First-principles data

crystal & case & functional & remark & removal energy (at the easiest site found, with any ligands taken from the surface) [eV] \\
\hline
initially bare anatase TiO2(001), after replacing 5.5 O per nm² by 2 Cl each & removal of one surface atom as TiCl4(g), 1.28 nm² cell & RPBE//r²SCAN+rVV10 & not checked against measurements; a rebuilt layer, which a real surface needn't reach; an upper bound; the starting surface has a lower form & -1.44 \\